DFT (r2SCAN) predicts that the (111) facet of Al (aluminum) (Im-3m, #229) (terminated by Al over Al) has a work function Φ of 4.20 eV. In experiments on Al (Fm-3m), the work function is 4.3 eV (single crystal, (111) face).
r2SCAN+rVV10 gives InTe (Pm-3m) a N(E_F) with SOC of 0.63 per eV per atom.
DFT (r2SCAN) gives the (11-20) facet of In1 Mg2 O6 Ta1 (R3, #146) (terminated by 2 O over O, from the bulk band edges) an electron affinity (EA) of 3.19 eV.
hybrid DFT (HSE06) predicts that the (01-2) facet of C₂₂H₁₈CuLu₂N₂O₁₈ (P-1, #2) (terminated by 2 H over H (out of HO), half a layer of C, O (out of HO), O and C₃H, from the bulk band edges) has a valence band maximum below the vacuum level of 6.85 eV.
r2SCAN+rVV10 with HSE06 band edges predicts that a fluorine-on-tellurium substitution in Ag2 Mg1 Si1 Te4 (I-42m, #121) (at the defect's most favorable μ limit) has a formation energy with the Fermi level at midgap of 2.25 eV.
r2SCAN with HSE06 band edges gives a chlorine-on-oxygen substitution in β-aluminium titanate (Cmcm, #63) (8f (0, 0.04, 0.62), growth conditions giving the lowest defect formation energy) a formation energy (charge +1, Fermi level at VBM) of -1.03 eV and a formation energy (charge 0, Fermi level at VBM) of 2.84 eV.
r2SCAN with HSE06 band edges gives N on O's site in monazite-type BiPO4 (P21/c) (site 4e at 0.35 0.6 0.04) an unpaired electron number in the q = +3 state of 0.00, an unpaired electron number in the q = +2 state of 1, an unpaired electron number in the q = +1 state of 0.00, an unpaired electron number in the q = 0 state of 1 and an unpaired electron number in the q = -1 state of 0.00.
DFT (r2SCAN) gives the (10-11) facet of C14 zirconium dialuminide (terminated by half a layer of Al over 2 Al) a mean tensile surface stress (τ_11 + τ_22)/2 of 2.3 N/m.
r2SCAN with HSE06 band edges predicts that Mg vacancy in Mg3Al2Si3O12 (Ia-3d) (remark: further charges may be stable) has a ZPL energy for electron capture by the -1 charge state of 4.78 eV, a reorganization energy for electron capture by the q = -1 defect of 1.52 eV, a mean phonon energy ħω for electron capture at q = -1 of 78 meV, a lower limit on the Huang–Rhys factor for electron capture by a center of charge -1 of 19.4, a classical NMP barrier (e⁻ capture, initial charge state -1) of 1.76 eV and a photoluminescence peak energy for radiative recombination of a conduction-band electron with the defect in charge state -1 of 3.27 eV.
r2SCAN+U gives the (001) facet of FeVO₄ (iron(III) vanadate) (Cmcm, #63) (terminated by half a layer of Fe over O) an outward relaxation of surface Fe atoms relative to the slab center of -0.14 Å.
DFT (r2SCAN) predicts that the (001) facet of I1 S8 Si2 Tb3 (C2/c, #15) (terminated by Si over S, from the bulk band edges) (remark: 4f levels left out) has a valence band maximum below the vacuum level of 6.79 eV.
DFT (r2SCAN) predicts that the (001) facet of Al1 Ca2 P3 Pt7 (I-4m2, #119) (terminated by Ca over Pt) has a work function Φ of 2.02 eV.
DFT (r2SCAN) gives the (111) surface of B2 TiRh (Pm-3m) (ending in half a plane of Rh over Ti) a mean tensile surface stress (τ_11 + τ_22)/2 of 1.8 N/m.
DFT (r2SCAN) predicts that the (01-12) facet of Cr3 Ga2 V3 (R32, #155) (terminated by half a layer of VCr over VCr and 2 Ga) has a γ_avg of 2.25 J/m2 and a directionally averaged mean tensile surface stress f of 0.5 N/m.
hybrid DFT (HSE06) predicts that the sodium-sodium pair (Na(Ca)–Na(Ca)) in cubic calcium fluoride has a transition level ε(0/+) measured from the VBM of 0.67 eV, a transition level ε(0/+) measured down from the CBM of 8.78 eV, a transition level ε(-/0) measured from the VBM of 1.31 eV, a transition level ε(-/0) measured down from the CBM of 8.14 eV, a transition level ε(2-/-) measured from the VBM of 2.05 eV and a transition level ε(2-/-) measured down from the CBM of 7.40 eV.
r2SCAN+rVV10 gives Ba1 Pd1 Sr3 (Cmc2₁, #36) an energy cost of exfoliation per unit area (ΔE_exf) of 47.5 meV/Å^2, an exfoliation energy per atom of 295 meV per atom, a Φ_monolayer of 2.47 eV, an overall nucleus-to-nucleus thickness of the 2D sheet of 5.17 Å and a repeat distance per layer in the bulk of 7.59 Å.
DFT (r2SCAN) predicts that the (112) facet of Ir4 Ni1 Si3 Y2 (P-4m2, #115) (terminated by IrSi over Y₂NiIr₂Si) has a sphere-integrated magnetisation of the outermost nickel atoms of 0.29 μ_B.
r2SCAN with HSE06 band edges gives a magnesium monovacancy in Mg1 P2 (P4₃2₁2, #96) (at the defect's most favorable μ limit) (remark: further charges may be stable) a formation energy (charge 0, Fermi level at VBM) of 2.66 eV, a formation energy (charge -1, Fermi level at VBM) of 3.49 eV and a formation energy (charge -2, Fermi level at VBM) of 4.80 eV.
DD-RSH-CAM gives Hg vacancy in HgCdSeS (R3m) (remark: further charges may be stable) a transition level ε(0/2+) measured from the VBM of 0.45 eV, a transition level ε(0/2+) measured down from the CBM of 0.47 eV, a transition level ε(2-/0) measured from the VBM of 0.61 eV and a transition level ε(2-/0) measured down from the CBM of 0.30 eV.
r2SCAN+U gives ordered inverse spinel manganese orthotitanate a nearest-neighbour bond length d(Ti–O) of 1.91 Å and a nearest-neighbour bond length d(Mn–O) of 2.06 Å.
r2SCAN with HSE06 band edges gives a chlorine-on-oxygen substitution in majindeite (Mg₂Mo₃O₈) (site at 0 0 0.05, multiplicity 2, Wyckoff letter a) a transition level ε(0/+) measured from the VBM of 2.03 eV and a transition level ε(0/+) measured down from the CBM of 0.95 eV.
r2SCAN with HSE06 band edges predicts that interstitial sulfur in O1 S1 Zn2 (I-42d, #122) (at the defect's most favorable μ limit) has a formation energy with the Fermi level at midgap of 2.79 eV.
r2SCAN with HSE06 band edges predicts that Mg on Y's site in KNa2YSi6O15 (Imma) (in the growth that favours it most) (remark: further charges may be stable) has a formation energy (charge 0, Fermi level at VBM) of 1.52 eV and a formation energy (charge -1, Fermi level at VBM) of 3.72 eV.
r2SCAN+rVV10 with HSE06 band edges gives interstitial tellurium in Bi1 Sb3 Te6 (Cm, #8) (remark: further charges may be stable) a ZPL energy for electron capture by the +2 charge state of 0.29 eV, a reorganization energy for electron capture by the q = +2 defect of 0.28 eV, a mean phonon energy ħω for electron capture at q = +2 of 11 meV, a lower limit on the Huang–Rhys factor for electron capture by a center of charge +2 of 26.7 and a classical NMP barrier (e⁻ capture, initial charge state +2) of 0.00 eV.
hybrid DFT (HSE06) predicts that As on Te's site in α-As2Te3 (C2/m) (site 4i at 0.28 0 0.34) (remark: further charges may be stable) has a transition level ε(-/+) measured from the VBM of 0.03 eV and a transition level ε(-/+) measured down from the CBM of 0.71 eV.
hybrid DFT (HSE06) predicts that the (001) surface of MgTe2O5 (Pbcn) (ending in Te over O, from the bulk band edges) has an electron affinity (EA) of 1.72 eV.
r2SCAN with HSE06 band edges predicts that a fluorine-on-sulfur substitution in As4 Cu6 S9 (P1, #1) (Wyckoff position 1a at (0.25, 0.49, 1.01), chemical potentials most favourable to the defect) (remark: further charges may be stable) has a formation energy with the Fermi level at midgap of 1.25 eV.
r2SCAN with HSE06 band edges predicts that a tin-on-bismuth substitution in α-bismuth tantalate (at the defect's most favorable μ limit) (remark: further charges may be stable) has a formation energy (charge +1, Fermi level at VBM) of -0.67 eV, a formation energy (charge 0, Fermi level at VBM) of 1.39 eV and a formation energy (charge -1, Fermi level at VBM) of 3.27 eV.
DFT (r2SCAN) gives a neutral indium monovacancy in Ba3 In2 O6 (I4/mmm, #139) (In-rich limit) an unrelaxed defect formation energy of 8.37 eV and a variation of the total magnetic moment of 1 μ_B.
DFT (r2SCAN) predicts that Ta on Hf's site next to a vacancy of Zr in HfZrO4 (Pc) (an ordered alloy) (remark: the host may rearrange around Ta_Hf–v_Zr(0); Ta_Hf–v_Zr can rearrange into a lower defect; the host may rearrange around v_Zr(-1); v_Zr can rearrange into a lower defect) has a pairing energy for Ta(Hf)• + V(Zr)′ → (Ta(Hf)–V(Zr))× (energy released on pairing) of 0.49 eV.
DFT (r2SCAN) predicts that the (21-30) facet of hexagonal delafossite YCuO₂ (terminated by CuO₂ over 2 Y) has an outward relaxation of surface Cu atoms relative to the slab center of -0.08 Å and an outward relaxation of surface O atoms relative to the slab center of -0.06 Å.
r2SCAN with HSE06 band edges gives an oxygen monovacancy in zircon (ZrSiO₄) (remark: further charges may be stable) an unpaired electron number in the q = +2 state of 0.00, an unpaired electron number in the q = 0 state of 0.00, an unpaired electron number in the q = -1 state of 1 and an unpaired electron number in the q = -2 state of 2.